Q: What does ωB97X-D3(BJ) give for the bimolecular oxidative-addition reaction between Co(CO)$_2$(NO)(g) and NH$_3$(g) producing CoH(NH$_2$)(CO)$_2$(NO)(g) (remark: spin-contaminated; a species has a lower, rearranged form; the path may end in a higher isomer of the product)?
A: The nitrogen–hydrogen distance across the broken bond in the product is 3.29 Å, the residual N···H Mayer bond order in the product after cleavage of that bond is 0.05, the d(Co–N) of the new bond in the product is 1.84 Å, the Mayer bond order of the new Co-N bond in the product is 0.92, the d(Co–H) of the new bond in the product is 1.51 Å and the Mayer bond order of the new Co-H bond in the product is 0.74.

Q: What does r²SCAN+rVV10 give for the band of the symmetric Si-C stretch of CH3 bonded to Si (one mode per cell) at the reacting site after the step O-H* + SiMe3(NMe2) → O-SiMe3* + HNMe2 on OH-covered monoclinic HfO$_2$(-111) (2.3 terminal OH nm⁻², 2.3 bridging OH nm⁻²) (1.3 nm² cell) (remark: such values missed their lab check in r2SCAN+rVV10; the product may have lower forms)?
A: The harmonic vibrational frequency is 618 1/cm and the vibrational wavenumber in the harmonic approximation with hydrogen exchanged for deuterium is 546 1/cm.

Task: estimate the r²SCAN + a Boltzmann size-effect model result for ε1-copper germanide in Pmmn ((110) top surface, current along [001], single crystal with fully diffuse surfaces, with the a axis shorter than b) (remark: not checked against measurements; its bulk resistivity comes from a calculation that missed its lab check).
Answer: 295 K resistivity of a 5 nm-thick film 21.0 uOhm cm, 295 K resistivity of a 10 nm-thick film 15.2 uOhm cm and 295 K resistivity of a 20 nm-thick film 12.1 uOhm cm

Task: estimate the scalar-relativistic ωB97M-V result for a neutral Cu atom interacting with a neutral W atom in vacuum (lowest electronic state found, relative to the separate atoms) (remark: not checked against measurements; lacks spin-orbit coupling, which matters here).
Answer: interaction energy ΔE$_{int}$ at 1.6 Å 7.783 eV, interaction energy ΔE$_{int}$ at 1.8 Å 2.045 eV, interaction energy ΔE$_{int}$ at 2 Å -0.486 eV and interaction energy ΔE$_{int}$ at 2.2 Å -1.525 eV

Q: What does r2SCAN give for ZrO$_2$, polar orthorhombic Pca21 structure, O sublattice 1.56% vacant with no charge compensation (stress-free, Zr32O63 cell, uniform polarization reversal with oxygen crossing the cation planes, through Pbcm) (remark: not checked against measurements)?
A: The energy barrier for polarization reversal is 134.3 meV per formula unit, the energy offset of the reversed-polarization state from the starting state, without dopant migration is 0.0 meV per formula unit and the spontaneous polarisation along c, taken as half the switched charge is 67.1 μC/cm2.

Task: estimate the PBEsol result for the band of the O-H stretch of OH bonded to two Al (the higher in wavenumber of 2 such; 3 modes per cell) at the reacting site before the step O-H* + HfI4 → O-HfI3* + HI on hydroxylated α-Al2O3(0001), with 15.3 bridging OH per nm² (1.4 nm² cell).
Answer: average interatomic distance in the bonds that stretch 0.968 Å

Task: estimate the transition-state theory on rev-vdW-DF2//r²SCAN+rVV10 result for HfCl4 adsorbed on a full inhibitor layer of butanal (bound by butanal + H* → C4H9O*; 3.0 per nm²), less one molecule per cell, on monoclinic ZrO$_2$(-111), hydroxylated (4.5 bridging OH per nm²) (1.33 nm² cell) (remark: not checked against measurements; with estimated vibrations).
Answer: E$_a$(molecular desorption, 250 °C) in the Arrhenius rate law 2.35 eV, log10 of the first-order rate constant for molecular desorption in s⁻¹ at 150 °C -10.7, log10 of the first-order rate constant for molecular desorption in s⁻¹ at 250 °C -5.3 and log10 of the first-order rate constant for molecular desorption in s⁻¹ at 350 °C -1.7

Q: What does r²SCAN+rVV10//rev-vdW-DF2 give for the reaction CH2C(O)O* → CH2* + CO2* on Ru(0001) (remark: the same calculation in rev-vdW-DF2 missed its lab check)?
A: The intrinsic activation energy of the surface step, from the adsorbed reactant is 1.24 eV.

Q: What does scalar-relativistic CCSD(T) give for a neutral Ca atom interacting with a neutral Rh atom in vacuum (lowest electronic state found, relative to the separate atoms) (remark: not checked against measurements; less sure, as one determinant describes the pair poorly)?
A: The interaction energy ΔE$_{int}$ at 1.8 Å is -0.265 eV and the interaction energy ΔE$_{int}$ at 2 Å is -1.031 eV.

Q: What does r²SCAN ΔSCF give for the O atom (of those within 4 Å) whose 1s level changes most at an O vacancy holding one H (charge +1) in amorphous In-Ga oxide (In:Ga = 3:1) (remark: not checked against measurements; a learned potential made the glass; some sites include a lasting rearrangement of the glass)?
A: The 1σ scatter in ΔE$_B$(O 1s) over 12 sites is 0.33 eV.

Q: What does B2GP-PLYP-D3(BJ)//ωB97X-D3(BJ) give for gaseous TaCl(NH2)⁺ (triplet, cation of: amidochlorotantalum) (remark: the singlet is spin-contaminated, so the true gap is probably about twice this; a ground state's spin is unsure)?
A: The triplet-to-singlet electronic energy change is 0.12 eV.

Q: What does r²SCAN+rVV10 give for a gain peak (mostly the antisymmetric Si-O stretch of O bonded to two Si) in the infrared difference spectrum (after less before, reacting groups only, field normal to the surface, 20 cm-1 line width) of the step O-H* + SiHCl3 → O-SiHCl2* + HCl on a-SiO$_2$ surface at a coverage of 4.1 OH/nm² (1.5 nm² cell) (remark: such values missed their lab check in r2SCAN+rVV10; one small patch, and a learned potential made the glass; the product may have lower forms)?
A: The harmonic vibrational frequency is 1146 1/cm.

Task: estimate the r²SCAN+rVV10 result for O$_2$ at the clean hexagonal La$_2$O$_3$(0001) surface (coverage 0.83 per nm², intact).
Answer: surface preparation energy (distortion to the adsorption geometry) 0.00 eV, adsorbate strain energy (distortion/interaction analysis) 0.00 eV, interaction energy between the deformed adsorbate and the deformed surface -0.17 eV, non-local dispersion part of the adsorption energy -0.09 eV, change in vibrational zero-point energy (ZPE) due to adsorption 0.02 eV and maximum adsorbate vibrational wavenumber (harmonic approximation) 1612 1/cm

Q: What does r²SCAN+rVV10 give for polar orthorhombic (Pca21) Hf0.5Zr0.5O2 with La on 6.25% of the cation sites and Ta on 6.25% of the cation sites (stress-free, one quasi-random Hf14Zr14La2Ta2O64 cell) (remark: not checked against measurements)?
A: The calculated electronic band gap (counting any defect levels) is 4.12 eV.

Task: estimate the PBE0-D3(BJ)//ωB97X-D3(BJ) result for the post-reaction complex of the ligand exchange Ga(CH$_3$)$_3$ + Al(CH$_3$)$_2$Cl → Ga(CH$_3$)$_2$Cl + Al(CH$_3$)$_3$ in the gas phase (singlet) (remark: not checked against measurements).
Answer: ΔH(298 K) relative to separated reactants -74.5 kJ/mol

Q: What does r²SCAN ΔSCF on r²SCAN+rVV10 geometries give for a Cl atom (bonded to Mo) of intact adsorbed MoCl5 on Co(0001) (clean surface) (coverage 1.19 per nm²) (remark: not checked against measurements; at best metastable, as a reacted form is lower; a charge-transfer final state, so the main line may lie higher)?
A: The BE(Cl 2p3/2) + Φ(adsorbate-free surface) − BE(Cl 2p3/2, Cl bonded to H in HCl gas) is -4.81 eV and the electronic relaxation part of the work-function-corrected chlorine 2p3/2 XPS shift vs. Cl attached to H in HCl vapour (Φ of the adsorbate-free surface added) is -3.96 eV.

Task: estimate the r2SCAN result for AuZr$_2$ in I4/mmm (remark: the lattice has imaginary phonons at 295 K in one or more functionals).
Answer: a-axis length 3.296 Å and c-axis length 11.676 Å
As measured, it has a = 3.28, c = 11.6 Å (C11b).

Q: What does TASK give for oxygen vacancy with incorporated nitrogen near the interface between amorphous Al$_2$O$_3$ and the amorphous InGaZnO$_4$ beneath it (2.0 Å into the amorphous Al2O3 from interface 2) (remark: one site in one model; the glass itself may hold the carrier; the same calculation in HSE06 missed its lab check)?
A: The trap energy E$_T$ − E$_V$ for the 0/-1 transition, with respect to the a-InGaZnO$_4$ valence band is 1.78 eV.

Task: estimate the HSE06 on r²SCAN geometries result for an O atom (bonded to 2 In, 1 Ga and 1 Zn; 2.36 Å from the defect) at an O vacancy (charge 0; the missing O was bonded to 1 In, 1 Ga and 2 Zn; nearest metals Ga at 1.5 Å, Zn at 1.5 Å, In at 2.2 Å, Zn at 2.5 Å and Zn at 3.6 Å) in amorphous InGaZnO4 (cooled at 3 K/ps) (remark: such values missed their lab check; a learned potential made the glass).
Answer: nuclear quadrupole coupling constant C_Q of ¹⁷O -1.41 MHz

Q: What does HSE06-D3(BJ)//r²SCAN+rVV10 give for 1-hexene adsorbed on amorphous Si$_3$N$_4$, surface groups: 4.3 NH$_2$/nm² + 4.3 NH/nm² (1.16 nm² cell) (remark: not checked against measurements; one patch of a glass that a learned potential made; the slab has a lower form)?
A: The molecular adsorption energy (negative if bound) is -0.79 eV.

Task: estimate the r²SCAN+rVV10 result for H$_2$ adsorbed on the hydroxylated (010) surface of β-Ga$_2$O$_3$ bearing 5.8 terminal OH/nm² and 5.8 bridging OH/nm² (coverage 0.73 per nm², intact).
Answer: surface preparation energy (distortion to the adsorption geometry) 0.00 eV, adsorbate strain energy (distortion/interaction analysis) 0.00 eV, interaction energy between the deformed adsorbate and the deformed surface -0.12 eV, non-local dispersion part of the adsorption energy -0.06 eV, change in vibrational zero-point energy (ZPE) due to adsorption 0.08 eV and maximum adsorbate vibrational wavenumber (harmonic approximation) 4333 1/cm

Q: What does ωB97M-V//r²SCAN+rVV10 give for the reaction SnCl4* → Sn vacancy + SnCl4(g) at a top Sn atom (originally bonded to 5 O and 1 F) on fluorinated rutile SnO$_2$(110) (9.3 F/nm²) (1.29 nm² cell) (remark: not checked against measurements; a state may be metastable; sensitive to the slab's thickness; the last uptake includes an O atom's return to its site)?
A: The desorption energy (E$_{des}$) of the etch product is 1.56 eV.

Task: estimate the rev-vdW-DF2 result for Al(CH3CH(CH2)CH3)2(acac) adsorbed on Al/Co-terminated CoAl(110) (acac: acetylacetonate) (remark: this method missed its lab check on binding energies).
Answer: free energy of adsorption with harmonic vibrational contributions at 200 °C and 10 Pa -0.39 eV, free energy of adsorption with harmonic vibrational contributions at 300 °C and 10 Pa -0.03 eV and free energy of adsorption with harmonic vibrational contributions at 400 °C and 10 Pa 0.33 eV

Task: estimate the r²SCAN-D4//ωB97X-D3(BJ) result for dissociative electron ionisation of an isolated NH$_2$Br molecule into NHBr⁺, atomic hydrogen and 2 outgoing electrons (remark: not checked against measurements; a ground state's spin is unsure).
Answer: thermochemical threshold E$_{th}$(0 K) 13.81 eV